{"formula": "AlN", "sg": "P63mc", "case": "Sc on Al's site at the threading mixed (a+c) dislocation, Burgers vector 1/3⟨11-23⟩, line along [0001], glide plane (1-100), lowest core structure found, one defect per 10.0 Å of line", "xc": "r²SCAN", "d_NN(Sc), bulk, q = 0 [Å]": 2.04, "q_Löwdin(Sc), bulk, defect charge 0 [e]": 1.18, "ΔV_rel (bulk, q = 0) [Å³]": 7.1}